Computed values

SrPdO₂ (strontium palladium oxide) (P4/mmm, #123), on the lattice of BaPdO2 by MACE-MPA-0 (machine-learned potential) -> Hill shear modulus 25.92 GPa, aggregate Young's modulus Y (VRH) 67.14 GPa, single-crystal elastic constant C11 144.5 GPa, single-crystal elastic constant C12 84.82 GPa, single-crystal elastic constant C13 -2.03 GPa, single-crystal elastic constant C33 89.79 GPa
LiBiO₃ (lithium bismuth oxide) (R3̄c, #167) by DFT-PBE -> volume 12.7 A^3/atom